DFT results

When Cu3In(100) (I4/mmm) (5.7 Å thick film) is calculated with MACE-MPA-0 (machine-learned potential), the surface energy per unit area is 1.05 J m⁻².

We ran OFR2 on a neutral nitrogen interstitial in ordered W0.625Mo0.375 (R32) (supercell of 32 atoms) and found that its D(E) averaged from about 0.4 eV below to about 0.4 eV above E_F is 0.561 states/eV per atom.